Simulation summary

Q: What does HSE06 give for an As monovacancy near the interface of HfO2-capped, In-terminated InAs(001) (interface 1 (HfO2 on the upper cation-terminated (001) face of InAs), 1.9 Å into InAs, bonded to 4 In) (remark: one site in one model; one charge is only metastable; not converged with the cell's size; this method missed its lab check)?
A: The thermodynamic charge transition level ε(+1/0) referenced to the InAs valence band maximum is 0.80 eV, the trap level (+1/0) below EC of InAs is -0.56 eV, the (+1/0) charge transition level above the a-HfO2 VBM is 3.28 eV and the (+1/0) charge transition level below the CBM of amorphous HfO2 is 2.27 eV.

Q: What does r²SCAN give for interstitial H near the interface of Al2O3 on In-terminated InAs(001) (1.0 Å into the InAs from interface 2, the lower cation-terminated (001) face of InAs against Al2O3, bonded to 1 O at charge +1, bonded to 1 In at charge -1) (remark: one site in one model; one charge is only metastable; not converged with the cell's size; its depth differs with its charge; the same calculation in HSE06 missed its lab check)?
A: The thermodynamic charge transition level ε(+1/-1) referenced to the InAs valence band maximum is 1.13 eV.